crystal  space group  method  mean density of states in a window of roughly ±0.2 eV centred on EF [states/eV per atom]  average Fermi velocity [10⁵ m/s]
intermetallic WPd₃  I4/mmm, #139  rev-vdW-DF2  0.670  3.863